Simulation summary

formula	symmetry	case	theory	remark	result	expt.
As3 P1 Si2 Zn2	C2, monoclinic	hydrogen interstitial (H_i)	HSE06 hybrid DFT	-	E(+/−) - E_VBM 1.01 eV; E_CBM - E(+/−) 0.78 eV	-
Al1 O4 V1	C2/m, monoclinic	silicon dopant on a vanadium site (Si_V)	r2SCAN with HSE06 band edges	further charges may be stable	E(0/−) - E_VBM 1.57 eV; E_CBM - E(0/−) 2.30 eV	-
ordered Mg0.125Zn0.875Se	F-43m, cubic	lithium dopant on a zinc site (Li_Zn), site 4b, x/a = 0.5, y/b = 0.5, z/c = 0.5	r2SCAN with HSE06 band edges	-	E(0/−) - E_VBM 0.13 eV; E_CBM - E(0/−) 2.36 eV	-
ordered Ge0.5Si0.5O2	P3_121, trigonal	vanadium dopant on a germanium site	HSE06 hybrid DFT	-	E(+/0) - E_VBM 2.93 eV; E_CBM - E(+/0) 3.58 eV; E(0/−) - E_VBM 4.70 eV; E_CBM - E(0/−) 1.80 eV	-
polar orthorhombic HfO2	Pca2_1, orthorhombic	scandium–tantalum complex (Sc_Hf–Ta_Hf)	PBE0	some electrons of Sc_Hf–Ta_Hf(-6) may be the host's own; Sc_Hf–Ta_Hf(-6) may not be converged; some electrons of Sc_Hf–Ta_Hf(-8) may be the host's own; Sc_Hf–Ta_Hf(-8) may not be converged	E(6−/8−) - E_VBM 6.34 eV	-
Cd2 O1 Se1	I-42d, tetragonal	hydrogen interstitial (H_i)	r2SCAN with HSE06 band edges	-	E(+/0) - E_VBM 0.83 eV; E_CBM - E(+/0) 0.01 eV	-
Cl3 Nb1 Se1	P2/c, monoclinic	oxygen dopant on a chlorine site (O_Cl), Wyckoff site 4g, x = 0.25, y = 0.05, z = 0.8	HSE06 hybrid DFT	-	E(+/0) - E_VBM 0.13 eV; E_CBM - E(+/0) 1.68 eV; E(0/−) - E_VBM 1.12 eV; E_CBM - E(0/−) 0.69 eV	-
Al1 O4 Rb1 Si1	Pna2_1, orthorhombic	titanium dopant on an aluminum site (Ti_Al)	DD-RSH-CAM	-	E(+/0) - E_VBM 5.62 eV; E_CBM - E(+/0) 3.56 eV	-
Cs1 O8 P2 Sb1	P-3, trigonal	germanium dopant on an antimony site (Ge_Sb)	HSE06 hybrid DFT	further charges may be stable	E(0/−) - E_VBM 1.06 eV; E_CBM - E(0/−) 4.18 eV	-
YSi3N5	P212121	Y vacancy	r2SCAN with HSE06 band edges	-	E(2−/3−) - E_VBM 2.05 eV; E_CBM - E(2−/3−) 3.09 eV	-
Ga3O3(PO4)	R3m	interstitial Ga	r2SCAN with HSE06 band edges	further charges may be stable	E(3+/+) - E_VBM 3.75 eV; E_CBM - E(3+/+) 1.68 eV	-
wurtzite InSb	-	magnesium dopant on an indium site (Mg_In)	DD-RSH-CAM	-	E(0/−) - E_VBM 0.03 eV; E_CBM - E(0/−) 0.42 eV	InSb (F-43m): defect level above the valence band 0.0099 eV (for Mg, acceptor)
S1 Sb2 Te2	R-3m, rhombohedral	antimony vacancy (V_Sb)	r2SCAN+rVV10 with HSE06 band edges	-	E(0/−) - E_VBM 0.00 eV; E_CBM - E(0/−) 0.46 eV; E(−/2−) - E_VBM 0.00 eV; E_CBM - E(−/2−) 0.45 eV; E(2−/3−) - E_VBM 0.01 eV; E_CBM - E(2−/3−) 0.45 eV	-
spinel ZnGa2O4	Fd-3m	Li on Zn's site	r2SCAN with HSE06 band edges	-	E(0/−) - E_VBM 0.92 eV; E_CBM - E(0/−) 3.48 eV	-
zinc-blende BeSe	-	nitrogen dopant on a selenium site (N_Se)	HSE06 hybrid DFT	-	E(0/−) - E_VBM 0.20 eV; E_CBM - E(0/−) 3.29 eV	-
In6 O12 Te1	R-3, rhombohedral	fluorine dopant on an oxygen site (F_O), 18f site at (0.02, 0.22, 0.4)	r2SCAN with HSE06 band edges	further charges may be stable	E(+/0) - E_VBM 2.86 eV; E_CBM - E(+/0) 0.01 eV	-